DFT results

10H-SiC [P3m1, trigonal], +2% strain along [0001], no Poisson relaxation / Vashishta (force field) / energy difference ΔE with respect to the unstrained lattice 5.360 meV/atom / axial stress under uniaxial loading (tensile positive) 8.021 GPa
La2NiTi3O10 [I-4m2, tetragonal], under biaxial strain of +3% in the (110) plane / SevenNet-0 (machine-learned potential) / energy difference ΔE with respect to the unstrained lattice 14.17 meV/atom / mean in-plane normal stress in the tension-positive convention 5.921 GPa
Ruddlesden-Popper Sr2SnO4 [I4/mmm, tetragonal], under biaxial strain of +0.75% in the (001) plane / PET-MAD-S 1.6 (machine-learned potential) / energy difference ΔE with respect to the unstrained lattice 1.128 meV/atom / mean in-plane normal stress in the tension-positive convention 1.600 GPa
GaAlN2 [P3m1], +1.5% biaxial strain in the (11-20) plane / PET-OMat-S (machine-learned potential) / energy difference ΔE with respect to the unstrained lattice 5.977 meV/atom / mean in-plane normal stress in the tension-positive convention 5.664 GPa
Sr3Ti2SnO9 [P4/mmm], -1.2% uniaxial strain along [100] / rigid-ion Morse (force field) / energy difference ΔE with respect to the unstrained lattice 1.186 meV/atom / axial stress under uniaxial loading (tensile positive) -2.555 GPa
Ni6GaSn [P-6m2], +1.2% biaxial strain in the (0001) plane / DFT (PBE) / energy difference ΔE with respect to the unstrained lattice 2.835 meV/atom / mean in-plane normal stress in the tension-positive convention 3.453 GPa
GeSi2C2Sn [P3m1], +0.75% biaxial strain in the (0001) plane / PET-OMat-S (machine-learned potential) / energy difference ΔE with respect to the unstrained lattice 1.195 meV/atom / mean in-plane normal stress in the tension-positive convention 1.607 GPa
PdCo3 [R-3m, rhombohedral], under biaxial strain of -2.25% in the (0001) plane / PET-OMat-S (machine-learned potential) / energy difference ΔE with respect to the unstrained lattice 17.19 meV/atom / mean in-plane normal stress in the tension-positive convention -10.46 GPa
HfZrNb2O8 [Pmm2, orthorhombic], under biaxial strain of +0.5% in the (001) plane / DFT (PBEsol) / energy difference ΔE with respect to the unstrained lattice 0.886 meV/atom / mean in-plane normal stress in the tension-positive convention 2.908 GPa
CdZnSeTe [P3m1, trigonal], [11-20] axis strained uniaxially by -0.8% / DFT (PBEsol) / energy difference ΔE with respect to the unstrained lattice 0.357 meV/atom / axial stress under uniaxial loading (tensile positive) -0.434 GPa
In2GaPAs2 [Cm], -0.5% uniaxial strain along [001] / MACE-MPA-0 (machine-learned potential) / energy difference ΔE with respect to the unstrained lattice 0.150 meV/atom / axial stress under uniaxial loading (tensile positive) -0.364 GPa
ordered Ge0.0625Si0.9375 [Amm2, orthorhombic], under biaxial strain of -1.6% in the (010) plane / PET-OMAD-S (machine-learned potential) / energy difference ΔE with respect to the unstrained lattice 5.688 meV/atom / mean in-plane normal stress in the tension-positive convention -2.816 GPa
HfSnS2Se2 [P3m1], -3.6% biaxial strain in the (0001) plane, other dimensions held / PBE+D3(BJ) / energy difference ΔE with respect to the unstrained lattice 32.51 meV/atom / mean in-plane normal stress in the tension-positive convention -6.508 GPa
Fe3Co [Cmmm], -1.5% uniaxial strain along [001] / MEAM (force field) / energy difference ΔE with respect to the unstrained lattice 1.794 meV/atom / axial stress under uniaxial loading (tensile positive) -3.264 GPa
In2GaAlN4 [P3m1, trigonal], under biaxial strain of +0.8% in the (0001) plane / MACE-MPA-0 (machine-learned potential) / energy difference ΔE with respect to the unstrained lattice 1.281 meV/atom / mean in-plane normal stress in the tension-positive convention 1.895 GPa
PtS2 [P-3m1, trigonal], under biaxial strain of +0.8% in the (0001) plane / PET-MAD-S 1.6+D3(BJ) (machine-learned potential) (remark: doubtful: it relaxed to a cell whose proportions differ from the given one's by over 8%) / energy difference ΔE with respect to the unstrained lattice 1.363 meV/atom / mean in-plane normal stress in the tension-positive convention 1.480 GPa
Co2NiSi6 [Immm, orthorhombic], [001] axis strained uniaxially by +0.5% / MACE-MPA-0 (machine-learned potential) / energy difference ΔE with respect to the unstrained lattice 0.208 meV/atom / axial stress under uniaxial loading (tensile positive) 0.996 GPa
ordered In0.875Ga0.125 [Cmmm, orthorhombic], [100] axis strained uniaxially by -0.75% / DFT (PBE) (remark: doubtful) / energy difference ΔE with respect to the unstrained lattice 0.178 meV/atom
Ba2ZrTiO6 [P4/mmm, tetragonal], [110] axis strained uniaxially by -1.5% / PET-OMat-S+D3(BJ) (machine-learned potential) / energy difference ΔE with respect to the unstrained lattice 2.486 meV/atom / axial stress under uniaxial loading (tensile positive) -3.835 GPa
B2NP [R3m, rhombohedral], under biaxial strain of +1% in the (0001) plane / DFT (PBE) / energy difference ΔE with respect to the unstrained lattice 2.633 meV/atom / mean in-plane normal stress in the tension-positive convention 4.867 GPa
ordered Sn0.5Ge0.25Si0.25 [Pmm2, orthorhombic], (001) in-plane biaxial strain of +3%, no out-of-plane cell relaxation / GFN1-xTB (tight binding) / energy difference ΔE with respect to the unstrained lattice 22.05 meV/atom / mean in-plane normal stress in the tension-positive convention 3.971 GPa
ordered Ga0.875Al0.125P [P-4m2, tetragonal], under biaxial strain of +1.2% in the (001) plane / MACE-MPA-0 (machine-learned potential) / energy difference ΔE with respect to the unstrained lattice 2.218 meV/atom / mean in-plane normal stress in the tension-positive convention 1.410 GPa
Zr4CN2 [I4/mmm, tetragonal], [110] axis strained uniaxially by +3% / PET-OMat-S (machine-learned potential) / energy difference ΔE with respect to the unstrained lattice 9.199 meV/atom / axial stress under uniaxial loading (tensile positive) 6.641 GPa
ordered Sn0.125Si0.875 [Amm2, orthorhombic], under biaxial strain of +2% in the (001) plane / LAK / energy difference ΔE with respect to the unstrained lattice 9.023 meV/atom / mean in-plane normal stress in the tension-positive convention 3.188 GPa
Na3AsSe3 [P213, cubic], under biaxial strain of -1.2% in the (001) plane / DFT (PBEsol) / energy difference ΔE with respect to the unstrained lattice 1.213 meV/atom / mean in-plane normal stress in the tension-positive convention -0.472 GPa
TiSiO4 [C2, monoclinic], under biaxial strain of +2% in the (001) plane / DFT (PBEsol) / energy difference ΔE with respect to the unstrained lattice 8.178 meV/atom / mean in-plane normal stress in the tension-positive convention 3.248 GPa
YNb3C3 [P-6m2, hexagonal], under biaxial strain of +3% in the (0001) plane / PET-OMAD-S (machine-learned potential) (remark: doubtful: it relaxed to a cell whose proportions differ from the given one's by over 8%) / energy difference ΔE with respect to the unstrained lattice 9.727 meV/atom / mean in-plane normal stress in the tension-positive convention 5.221 GPa
SnHgSe2 [Cm], +0.5% biaxial strain in the (001) plane / PBE+D3(BJ) / energy difference ΔE with respect to the unstrained lattice 0.193 meV/atom / mean in-plane normal stress in the tension-positive convention 0.229 GPa
spinel NiCo2S4, (110) in-plane biaxial strain of -3.6%, no out-of-plane cell relaxation / DFT (PBEsol) (remark: doubtful) / energy difference ΔE with respect to the unstrained lattice 43.12 meV/atom
LaNi3 [R-3m], -1% uniaxial strain along [1-100] / PET-OMat-S (machine-learned potential) / energy difference ΔE with respect to the unstrained lattice 0.516 meV/atom / axial stress under uniaxial loading (tensile positive) -1.087 GPa
orthorhombic InS, under biaxial strain of -2.25% in the (001) plane / LDA (VWN) (remark: doubtful: it includes the strain energy of another functional's geometry) / energy difference ΔE with respect to the unstrained lattice -0.296 meV/atom
MgSnAs2 [R3m, rhombohedral], [11-20] axis strained uniaxially by +0.75% / DFT (PBE) / energy difference ΔE with respect to the unstrained lattice 0.231 meV/atom / axial stress under uniaxial loading (tensile positive) 0.379 GPa